1. the reaction cyclo[CCCHCHCHCH]* → CCHCHCHCHC* on Mo/Si-terminated tetragonal MoSi2(110): harmonic transition-state theory on r2SCAN+rVV10//rev-vdW-DF2 (remark: the same calculation in rev-vdW-DF2 missed its lab check on barriers) log10(k_f/s⁻¹) at 200 °C -9.1, log10(k_f/s⁻¹) at 300 °C -5.2, log10(k_f/s⁻¹) at 400 °C -2.4, log10 of the reverse rate constant in s⁻¹ at 300 °C -7.3
2. HfO2(-111) (monoclinic, hydroxylated, 2.3 terminal OH nm⁻² + 2.3 bridging OH nm⁻²), Zn atom (bonded to 2 C, and to O and Hf of the surface) of intact adsorbed ZnMe2, coverage = 0.76/nm2: r2SCAN+rVV10 distance from Zn to its nearest bonded C neighbour 1.95 Å, longest Zn-C bond distance 2.04 Å, interatomic distance of the Zn-O bond (adsorbate to substrate) 2.12 Å, interatomic distance of the Zn-Hf bond (adsorbate to substrate) 2.86 Å, vertical offset Δz from the highest non-H atom of the pre-adsorption surface 0.5 Å
3. isolated Rh adatom at a close-packed step edge of V(110): r2SCAN+rVV10 (remark: the adatom is metastable, as it's lower once it enters or rearranges the surface) step-foot site energy referenced to the terrace -0.449 eV
4. a shorted capacitor of polar (Pca21) Hf0.5Zr0.5O2 (001) between Ti-ended TiN(111) electrodes, 8 cation planes thick, ordered alloy, rock-salt TiN strained to fit the film, abrupt single-domain model, polarization counted from cubic fluorite, with Ta in place of all the outermost cations and 1/2 O added for each outermost cation at its top interface, at the bottom electrode: RPBE on r2SCAN+rVV10 geometries (remark: the same calculation in r2SCAN+rVV10 missed its lab check; includes any change in the interface's bonding) change in electron Schottky barrier height on polarization reversal (P away from minus toward the electrode) 0.50 eV
5. Si, substitutional gold dopant neighboring an interstitial vanadium atom, charge 0, spin 1, about C3v symmetry, nucleus: Au with 4 Si at 2.34 to 2.44 Å and 1 V at 2.58 Å, part of the defect, 2.58 Å from the atom with the most spin: PBEsol on HSE06 geometries (remark: transition-metal guests' couplings missed their lab check) ¹⁹⁷Au Fermi contact term a_iso -9.36 MHz, ¹⁹⁷Au anisotropic hyperfine coupling b (A_∥ = a + 2b) -0.89 MHz
6. rhombohedral LaAlO3 (R-3c), interstitial Ta: G0W0 from r2SCAN + r2SCAN relaxation energies (remark: a lower state may be missing; spin-orbit coupling matters here, and is left out; less sure for a partly filled d or f shell; r2SCAN misplaces the host's 4f levels; a charge may not be stable; the host's gap may be too narrow; not converged with the cell's size; not checked against measurements) ε(0/−1) − E_v 5.17 eV
7. amorphous In-Ga oxide (In:Ga = 1:2), Ga atom (bonded to 5 O; 2.58 Å from the defect) at interstitial H (charge -1; as a hydroxyl; nearest metals Ga at 2.4 Å, Ga at 2.6 Å, In at 2.6 Å, Ga at 2.7 Å and In at 3.0 Å): r²SCAN (remark: not checked against measurements; a learned potential made the glass; metals trap two of the electrons, and in HSE06 such forms are almost never as stable as charge +1; without the cell's charged background, about 0.2 eV higher per unit of positive charge; with the core hole its sign may differ) Ga 1s BE shift (initial state only) vs. mean Ga BE of the defect-free film -0.22 eV, initial-state contribution to the Ga 1s binding energy shift, referenced to the same atom with no defect present 0.13 eV
8. initially bare ZrN(100), after adsorbing 2.4 O per nm², reaction O(g) → O(surface), 0.84 nm² cell: rev-vdW-DF2//r2SCAN+rVV10 (remark: not checked against measurements; a rebuilt layer, which a real surface needn't reach) mean reaction energy between zero coverage and this coverage -6.44 eV
9. cubic InAl3As4 (P-43m), Ga_Al center, ordered alloy: r2SCAN with HSE06 band edges only thermodynamically stable charge state 0.00 e
10. amorphous In-Ga-Zn oxide (In:Ga:Zn = 1:4:1), O atom (bonded to 1 In, 1 Ga and 1 Zn; 3.06 Å from the defect) at an O vacancy (charge 0; the missing O was bonded to 1 In, 1 Ga and 1 Zn; nearest metals Ga at 1.5 Å, In at 1.8 Å, Zn at 2.5 Å, Ga at 3.3 Å and Ga at 3.5 Å): r²SCAN (remark: not checked against measurements; a learned potential made the glass; with the core hole its sign may differ) O 1s BE shift (initial state only) vs. mean O BE of the defect-free film -0.74 eV, initial-state contribution to the O 1s binding energy shift, referenced to the same atom with no defect present -0.08 eV
11. tetragonal NbAs (I41md), unsupported 0.68-nm-thick nanosheet with (112) faces, made, 6 atomic planes, different top and bottom terminations (top: Nb), ordered array of 3.2 F adatoms per nm² on the upper surface: PBEsol on rescaled r2SCAN geometries (remark: functionals differ widely on its moments) N(E_F) per atom of the conductor 0.957 states/(eV atom)
12. sinoite (Si2N2O), Al_Si-B_Si complex, charge -1, spin 1/2, about C1 symmetry, nucleus: O with 1 B at 1.46 Å and 1 Si at 1.61 Å, 2.42 Å from the atom with the most spin: r2SCAN on HSE06 geometries ¹⁷O quadrupolar coupling constant C_Q -6.12 MHz, N↑ − N↓ in the atom's Voronoi cell 0.045 electrons
13. the reaction Pt(CH3)2(CO)2(g) + O2(g) → Pt(s) + 4 CO(g) + 3 H2(g): r2SCAN+rVV10//rev-vdW-DF2 (remark: this method missed its lab check, putting depositions too far uphill) electronic energy of reaction 0.31 eV, reaction free energy ΔG(T = 200 °C, p_i = 1 bar for each gas) -3.41 eV, reaction free energy ΔG(T = 300 °C, p_i = 1 bar for each gas) -4.04 eV, reaction free energy ΔG(T = 400 °C, p_i = 1 bar for each gas) -4.67 eV
14. a-SiO2 with 4.1 surface OH sites per nm², band of the antisymmetric Si-O stretch of O bonded to two Si (one mode per cell) at the reacting site after the step O-H* + SiMe3(NEt2) → O-SiMe2(NEt2)* + CH4, computational cell 1.5 nm² in area: PBEsol (remark: not checked against measurements; one small patch, and a learned potential made the glass; the product may have lower forms) per-cell infrared absorption intensity for light polarized normal to the surface 250 km/mol
15. hydroxylated β-Ga2O3(010) with 5.8 terminal and 5.8 bridging OH/nm², reaction O-GaMe2* + O → O-GaOMe* + Me (ligand's substitution by a radical; following O-H* + GaMe3 → O-GaMe2* + CH4; the grafted Ga is bonded to one O and one OH of the surface), slab model with a 1.37 nm² lateral cell: transition-state theory on HSE06-D3(BJ)//r2SCAN+rVV10 (remark: not checked against measurements; a lower path may exist) log10(k/s⁻¹) from the adsorbed state at 300 °C 9.2, log10(k/s⁻¹) from the adsorbed state at 400 °C 9.8
16. EtOH adsorbed on GaN(0001), with H on three in four of the top Ga atoms, molecular adsorption, coverage 0.95 nm⁻²: r2SCAN+rVV10 (remark: not checked against measurements; the slab has an unscreened polarization field) adsorption energy (negative if bound) -1.61 eV
17. amorphous indium gallium zinc oxide with an atomic ratio of In:Ga:Zn = 1:3:6, Zn atom (bonded to 4 O at 1.94 to 2.04 Å) (the lower in coupling of 2 such), melt-quench model no. 6, without defects: LAK on r2SCAN geometries (remark: such values missed their lab check; a learned potential made the glass) nuclear quadrupole coupling constant C_Q of ⁶⁷Zn -9.0 MHz
18. 4H-SiC (P63mc), Be_Si-Cl_C complex, hk configuration, C(h) and Si(k) sites, total magnetic moment 1 μ_B for q = 0 and 0 μ_B for q = -1: HSE06 (remark: depends on the cell's size; such values missed their lab check) relaxation energy in charge state 0, from the equilibrium geometry of charge state -1 0.54 eV, Huang-Rhys parameter for charge state 0, from the relaxed geometry of charge state -1 8.7, effective phonon frequency ħΩ for charge state 0 in the 0/-1 configuration coordinate diagram 56 meV, relaxation energy in charge state -1, from the equilibrium geometry of charge state 0 0.40 eV, Huang-Rhys parameter for charge state -1, from the relaxed geometry of charge state 0 6.1, effective phonon frequency ħΩ for charge state -1 in the 0/-1 configuration coordinate diagram 58 meV
19. initially bare NiSi(010) surface (Pnma, shortest axis b) at an adsorbed N coverage of 7.1 nm⁻², reaction NH3(g) → N(surface) + 3/2 H2(g), periodic surface cell, 1.13 nm² in area: rev-vdW-DF2//r2SCAN+rVV10 (remark: not checked against measurements; a rebuilt layer, which a real surface needn't reach; the starting surface has a lower form) mean reaction energy between zero coverage and this coverage -0.19 eV
20. Ge(110) with H termination away from the reaction site, reaction F* + H* → HF(g) (recombinative desorption) at two bonded surface atoms (Ge-F and Ge-H), slab model with a 1.36 nm² lateral cell: rev-vdW-DF2//r2SCAN+rVV10 (remark: r2SCAN+rVV10 missed its lab check on barriers) E_a 1.88 eV, energy barrier of the reverse surface reaction, from adsorbed products 0.78 eV
21. zinc-blende GaAs (F-43m), Zn on Ga's site next to a vacancy of Ga, net spin 1 μB at charge -1 and 0 μB at charge -2: DD-r2SCAN (remark: the same atoms are lower as another defect; the spin is unsure; the pair isn't bound at some charges; such values missed their lab check) vertical emission energy for radiative capture of an electron by the defect in charge state -1 0.59 eV, vertical absorption energy for exciting a valence band electron to the defect at charge -1 0.76 eV
22. a shorted capacitor of tetragonal (P4mm) PbTiO3 (001) between RuO2-ended SrRuO3(001) electrodes, 17 cation planes thick, ending in PbO, cubic perovskite SrRuO3 strained to fit the film, abrupt single-domain model, with Ca in place of all the outermost cations at its top interface, polarized away from the top interface, planes counted from the interface that the polarization points away from: r2SCAN+rVV10 (remark: not checked against measurements) out-of-plane polar offset Δz(cation–anion) at cation plane 1 0.35 Å, out-of-plane polar offset Δz(cation–anion) at cation plane 2 0.23 Å, out-of-plane polar offset Δz(cation–anion) at cation plane 3 0.29 Å, out-of-plane polar offset Δz(cation–anion) at cation plane 4 0.22 Å, out-of-plane polar offset Δz(cation–anion) at cation plane 5 0.28 Å, out-of-plane polar offset Δz(cation–anion) at cation plane 6 0.23 Å
23. W(110), with half a layer of O in threefold hollows (2×1), O atom (bonded to 3 W of the surface; one of 2 alike) of reacted RuO4 (split into O2Ru (on W) and 2 × O (on W)), coverage 0.88 per nm²: RPBE ΔSCF on r2SCAN+rVV10 geometries (remark: not checked against measurements; other products may be lower) O 1s binding energy shift relative to O bonded to Ru in gas-phase RuO4 (work function of the adsorbate-free surface added) -4.00 eV
24. gallium zinc oxide (amorphous, 1 Ga per 5 Zn), Zn atom (with a share of the trapped electrons; neighbours O at 1.97, 1.98 and 2.12 Å; nearest metal Zn at 2.49 Å; 1.86 Å from the defect) at an O vacancy (charge 0; the missing O was bonded to 1 Ga and 3 Zn; nearest metals Zn at 1.4 Å, Zn at 1.8 Å, Zn at 1.9 Å, Ga at 3.0 Å and Zn at 3.4 Å): HSE06 on r2SCAN geometries (remark: such values missed their lab check; a learned potential made the glass; includes a lasting rearrangement of the glass) nuclear quadrupole coupling constant C_Q of ⁶⁷Zn 18.6 MHz, quadrupolar asymmetry parameter η_Q 0.77
25. fluorinated (-111) surface of monoclinic HfO2 with 18.3 F atoms per nm², reaction Hf(SCH3)4* → Hf vacancy + Hf(SCH3)4(g) at a top Hf atom (originally bonded to 6 F; already out on the surface, 6.3 Å from its lattice site), reconstructed surface, 1.31 nm² cell: RPBE//r2SCAN+rVV10 (remark: not checked against measurements; includes a rearrangement of the surface; the surface has many rebuilt forms, and lower ones may exist; the surface is metastable, as it has a lower form) E_des of the etch product 0.29 eV
26. reaction TaCpN* + H* → TaN* + CpH* on N-terminated ε-TaN(10-11): RPBE//rev-vdW-DF2 (remark: this method puts whole depositions too far uphill) ΔE_r (each adsorbed species calculated separately) 1.63 eV
27. an O vacancy holding two H in amorphous InGaZnO4 (cooled at 3 K/ps), mean over sites: HISS + transition-state theory with r2SCAN prefactors (remark: a learned potential made the glass; not checked against measurements; in r2SCAN it would probably ionise first at some sites) base-10 logarithm of the transition-state-theory rate (per second) of the lowest-barrier H hop between metal neighbors, q = 0, 100 °C 2.0
28. GaSe-type Ga2SSe bilayer in AbbA BaaB stacking with the layers facing each other through their S planes, each layer S-Ga-Ga-Se from the interface outward, stacking listed bottom to top, anions in uppercase: optB86b-vdW (remark: not checked against measurements; sensitive to the choice of valence shells) interlayer gap Δz between the interfacial atomic planes 3.134 Å
29. the reaction SiH2I2* → SiHI2* + H* on Si-terminated TaSi2(10-12) precovered with 7.9 CH3O per nm², 1.53 nm² cell: harmonic transition-state theory on optB88-vdW//rev-vdW-DF2 (remark: the same calculation in rev-vdW-DF2 missed its lab check on clean surfaces' barriers; the surface itself rearranges; the layer rearranges into a lower form than its reference; the layer has a lower arrangement that the search missed; counts from the reactant's rearranged layer; the top may be too high, as its layer is in a higher form than the reactant's; the search may have missed a lower arrangement of the layer; may include a further rebuilding of the surface) lg(k_rev/s⁻¹) at 300 °C, site-normalised, unit coverages 0.9
30. a shorted capacitor of polar (Pca21) HfO2 (111) between Au(111) electrodes, 6 cation planes thick, fcc Au strained to fit the film, abrupt single-domain model, polarization counted from cubic fluorite: r2SCAN+rVV10 (remark: not checked against measurements; the electrode is strained by up to 7.7%; an electrode reconstructed) ratio of the out-of-plane polarization in the middle of the film to that of the bulk 84 %
31. Si diffusion along the Σ3(112)[1-10] symmetric tilt GB in fcc Al: PBEsol (remark: the same calculation in r2SCAN missed its lab check) E_m(Si_Al–V_Al) along [1-10] 0.56 eV, E_m(Si_Al–V_Al) along [11-1] 0.66 eV, activation energy for migration of the Si interstitial or interstitialcy along [1-10] 0.38 eV, activation energy for migration of the Si interstitial or interstitialcy along [11-1] 0.80 eV
32. homogeneous gas-phase protolytic reaction between SiH2IN(CH3)2 and HI producing SiHI2N(CH3)2 and H2: PW6B95-D3(BJ)//ωB97X-D3(BJ) (remark: the same calculation in ωB97M-V missed its lab check on activation energies) ΔH‡(298 K) relative to separated reactants on the singlet surface 117.9 kJ mol⁻¹